First-principles data

Q: What does r2SCAN give for the La-Ni-Al compound La8NiAl2 (C2/m, No. 12)?
A: The field gradient Vzz (Ni) is 8.82 ×10²¹ V/m², the field gradient's asymmetry (Ni) is 0.31, the quadrupole coupling size (Ni) is 34.5 MHz, the highest NQR line (Ni) is 17.5 MHz, the field gradient Vzz (Al) is -1.26 ×10²¹ V/m² and the field gradient's asymmetry (Al) is 0.74.

Task: estimate the r2SCAN result for the Zr-Rh compound Zr2Rh (I4/mmm, No. 139).
Answer: field gradient Vzz (Zr) 3.04 ×10²¹ V/m², field gradient's asymmetry (Zr) 0.00, quadrupole coupling size (Zr) 12.9 MHz, highest NQR line (Zr) 3.88 MHz, field gradient Vzz (Rh) -2.47 ×10²¹ V/m² and field gradient's asymmetry (Rh) 0.00

Task: estimate the r²SCAN+U result for the rubidium potassium plutonium oxide Rb4KPu3O12 (I4/m, No. 87).
Answer: field gradient Vzz (Rb) 4.51 ×10²¹ V/m², field gradient's asymmetry (Rb) 0.15, quadrupole coupling size (Rb) 14.5 MHz, highest NQR line (Rb) 7.30 MHz, field gradient Vzz (K) -0.43 ×10²¹ V/m² and field gradient's asymmetry (K) 0.00

Task: estimate the r²SCAN+rVV10 result for PbHgBr4 (C2/m).
Answer: field gradient Vzz (Pb) 6.20 ×10²¹ V/m² and field gradient's asymmetry (Pb) 0.73

Task: estimate the r²SCAN+rVV10 result for AgTe2Se (I4mm, No. 107).
Answer: field gradient Vzz (Ag) 4.08 ×10²¹ V/m², field gradient's asymmetry (Ag) 0.00, field gradient Vzz (Se) -18.0 ×10²¹ V/m² and field gradient's asymmetry (Se) 0.00

Q: What does r2SCAN give for the Fe-Rh-Cu compound Fe2RhCu (I4/mmm, No. 139)?
A: The field gradient Vzz (Fe) is 2.89 ×10²¹ V/m², the field gradient's asymmetry (Fe) is 0.00, the field gradient Vzz (Rh) is -1.81 ×10²¹ V/m², the field gradient's asymmetry (Rh) is 0.00, the field gradient Vzz (Cu) is 2.49 ×10²¹ V/m² and the field gradient's asymmetry (Cu) is 0.00.

Task: estimate the r2SCAN result for the Sr-Ag compound Sr8Ag (I4/mmm, No. 139).
Answer: field gradient Vzz (Ag) 6.68 ×10²¹ V/m² and field gradient's asymmetry (Ag) 0.00

Q: What does r2SCAN give for the Ti-Fe-Co compound TiFe2Co3 (Cmmm, No. 65)?
A: The field gradient Vzz (Ti) is 0.42 ×10²¹ V/m², the field gradient's asymmetry (Ti) is 0.18, the quadrupole coupling size (Ti) is 2.51 MHz and the highest NQR line (Ti) is 0.536 MHz.

Task: estimate the r2SCAN result for the zirconium iron nickel antimonide Zr2FeNiSb2 (I-42d, No. 122).
Answer: field gradient Vzz (Ni) -0.43 ×10²¹ V/m², field gradient's asymmetry (Ni) 0.00, quadrupole coupling size (Ni) 1.67 MHz, highest NQR line (Ni) 0.834 MHz, field gradient Vzz (Sb) -4.88 ×10²¹ V/m² and field gradient's asymmetry (Sb) 0.84

Q: What does r2SCAN give for the thallium manganese titanium sulfide TlMnTiS3 (Cmcm, No. 63)?
A: The field gradient Vzz (Tl) is -6.82 ×10²¹ V/m², the field gradient's asymmetry (Tl) is 0.82, the field gradient Vzz (Mn) is -5.02 ×10²¹ V/m², the field gradient's asymmetry (Mn) is 0.04, the quadrupole coupling size (Mn) is 40.1 MHz and the highest NQR line (Mn) is 12.0 MHz.

Task: estimate the r2SCAN result for Hf4ZnN2 (Cmcm).
Answer: field gradient Vzz (Zn) 2.90 ×10²¹ V/m², field gradient's asymmetry (Zn) 0.10, quadrupole coupling size (Zn) 8.57 MHz, highest NQR line (Zn) 2.56 MHz, field gradient Vzz (N) -0.92 ×10²¹ V/m² and field gradient's asymmetry (N) 0.83

Q: What does r2SCAN give for the nickel silicide Ni4Si (I4/m, No. 87)?
A: The field gradient Vzz (Ni) is 2.42 ×10²¹ V/m², the field gradient's asymmetry (Ni) is 0.94, the quadrupole coupling size (Ni) is 9.48 MHz, the highest NQR line (Ni) is 5.39 MHz, the field gradient Vzz (Si) is 0.40 ×10²¹ V/m² and the field gradient's asymmetry (Si) is 0.00.